Simulation summary

Na2ZnGeSe4 [I-4]; HSE; calculated minimum direct energy gap 2.64 eV; calculated band gap including spin-orbit coupling 2.60 eV